amorphous Ga-Zn oxide (Ga:Zn = 2:1), Zn atom (with a share of the trapped electrons; neighbours O at 1.99, 2.02 and 2.26 Å; nearest metal Ga at 2.41 Å; 2.09 Å from the defect) at an O vacancy (charge 0; the missing O was bonded to 2 Ga and 2 Zn; nearest metals Zn at 2.1 Å, Ga at 2.2 Å, Ga at 2.2 Å, Zn at 2.3 Å and Ga at 3.5 Å) by r2SCAN meta-GGA (remark: a learned potential made the glass) => sphere-projected s population difference for the same atom (defective minus defect-free) 0.12
CuCl (bulk) in F-43m, etch reaction CuCl(s) + 2 PEt3(g) → CuCl(PEt3)2(g) by HSE06-D3(BJ)//r2SCAN+rVV10 (remark: only r2SCAN+rVV10 has a lab check's verdict) => ΔE_overall per atom removed -0.81 eV
(101) surface of α-cristobalite SiO2 with 4.9 Q³ silanols per nm², reaction Zr-O-H* + ZrCl4 → Zr-O-ZrCl3* + HCl (next cycle's ligand exchange; following O-H* + ZrCl4 → O-ZrCl3* + HCl and then O-ZrCl3* + H2O → O-ZrCl2(OH)* + HCl and then O-ZrCl2(OH)* + H2O → O-ZrCl(OH)2* + HCl and then O-ZrCl(OH)2* + H2O → O-Zr(OH)3* + HCl; the grafted Zr is bonded to one O and one OH of the surface), in-plane supercell area of 1.63 nm² by transition-state theory on RPBE//r2SCAN+rVV10 (remark: r2SCAN+rVV10 missed its lab check on barriers; a lower path may exist) => log10(k/s⁻¹) from the adsorbed state at 100 °C 3.5, log10(k/s⁻¹) from the adsorbed state at 200 °C 5.4, log10(k/s⁻¹) from the adsorbed state at 300 °C 6.7, log10(k/s⁻¹) from the adsorbed state at 400 °C 7.6
copper in Fm-3m, cleavage along a (111) plane doped with Ag at Cu sites, Ag areal density 18.09 nm⁻², i.e. 1 per 2D primitive cell, uncharged cell, interlayer spacing 2.06 Å at the cut by r2SCAN+rVV10 on r2SCAN geometries (remark: not checked against measurements) => W_sep(with Ag) − W_sep(pure) per Ag atom for rigid cleavage -0.35 eV, rigid-block cohesive strength estimated at the separation of maximum traction in r2SCAN 16.5 GPa, relative change in peak traction compared with the pure crystal, estimated at the r2SCAN peak opening -31.4 %
In-Ga-Zn oxide (amorphous, 10:1:1 metal atomic ratio), O atom (bonded to 3 In and 1 Ga; 2.46 Å from the defect) at an O vacancy holding two H (charge +2; as one H on metal and a hydroxyl; the missing O was bonded to 2 In and 1 Ga; nearest metals Ga at 1.8 Å, In at 2.0 Å, In at 2.3 Å, In at 3.2 Å and In at 3.5 Å) by HSE06 on r2SCAN geometries (remark: such values missed their lab check; a learned potential made the glass) => C_Q(¹⁷O) -4.17 MHz
magnesium oxide in Fm-3m, Cu_i, q = +2, S = 1/2, n_def = 1 × 10²⁰ cm⁻³, no scattering by free electrons or holes by HSE06 (partly with r2SCAN force constants) + T-matrix and Boltzmann transport (remark: the same calculation in r2SCAN missed its lab check on dopants that give free carriers; the defect's scattering is probably a little low; leaves out scattering by the defect's spin or reorientation; may not be converged in the phonon mesh; rough, as an atom is too loosely held to be harmonic) => reduction in lattice thermal conductivity at room temperature 49 %, extra thermal resistivity at room temperature 17 m K/kW
S-covered Ge(100) at 3.1 S atoms/nm², starting from the clean p(2×2) buckled-dimer surface, reaction S(g) → S(surface), surface area of 1.28 nm² per cell by HSE06//r2SCAN+rVV10 (remark: r2SCAN+rVV10 missed its lab check on metals; a rebuilt layer, which a real surface needn't reach) => average ΔE of reaction over the coverage range from zero to the present coverage -3.93 eV
freestanding (001)-oriented tetragonal Hf0.5Zr0.5O2 (P42/nmc) thin film with a thickness of 6 cation layers, orientation given in the axes of a 3.6 × 3.6 × 5.2 Å cell, Hf planes alternating with Zr planes, 2 NH3 per surface, in-plane cell area 26 Å² by r2SCAN on r2SCAN+rVV10 geometries (remark: not checked against measurements; the bare film is only metastable; it may have no barrier to the lower form; only metastable) => mean NH3 uptake energy per molecule, relative to the adsorbate-free film (negative if downhill) -0.717 eV
amorphous gallium zinc oxide with an atomic Ga:Zn ratio of 1:2, Zn atom (bonded to 4 O; 2.34 Å from the defect) at interstitial H (charge -1; as a hydroxyl; nearest metals Zn at 2.3 Å, Zn at 2.4 Å, Zn at 2.4 Å, Zn at 2.7 Å and Ga at 2.9 Å) by HSE06 on r2SCAN geometries (remark: such values missed their lab check; a learned potential made the glass; it may ionize in a larger cell; metals trap two of the electrons, and in HSE06 such forms are almost never as stable as charge +1; includes a lasting rearrangement of the glass) => electric quadrupole interaction constant C_Q(⁶⁷Zn) 19.5 MHz
quartz-type germanium dioxide, Y_Ge–V_O pair, charge 0, spin 1/2, about C1 symmetry, nucleus: O with 2 Ge at 1.76 to 1.78 Å, 2.57 Å from the atom with the most spin by HSE06 hybrid DFT (remark: this charge is never the stable one) => Np↑ − Np↓ in the atom's PAW sphere 0.050 electrons
N_O defect near the interface between amorphous SiO2 and the amorphous InGaZnO4 beneath it, 5.5 Å from interface 1 in a-SiO2, coordinated by 2 Si by HISS (remark: one site in one model; not converged with the cell's size; the same calculation in HSE06 missed its lab check) => trap energy ET − EV for the +2/0 transition, with respect to the a-InGaZnO4 valence band 1.77 eV
N on Si's site with added H near the interface of SiO2 on Si0.75Ge0.25(001) strained to Si, in the Si0.75Ge0.25, 8.1 Å away from interface 1 by HSE06 hybrid DFT (remark: one site in one model; one charge is only metastable; the passivant doesn't stay bonded at the defect; this method missed its lab check) => trap energy ET − EV for the +1/0 transition, with respect to the Si0.75Ge0.25 valence band -0.38 eV